Computed values

| Formula | Symmetry | Theory | Result |
|---|---|---|---|
| WMoO6 | P3m1 | r2SCAN meta-GGA | net magnetic moment μ 0.00 Bohr magnetons per atom |
| SrLaPTe | P4/nmm | HSE06+D3 | V/N 30.4 A^3/atom |
| Cs2Ge2Se5 | I-42m, #121 | r2SCAN+rVV10 | V/N 35.7 A^3/atom |
| Sc3Fe5Co | P-3m1, #164 | r2SCAN meta-GGA | largest atomic magnetic moment 2.61 Bohr magnetons; saturation magnetisation μ_0M_s 0.91 T; unsigned degree of spin polarisation at EF 16 %; energy of the lowest non-ferromagnetic order relative to the ferromagnetic state 143 meV per magnetic atom |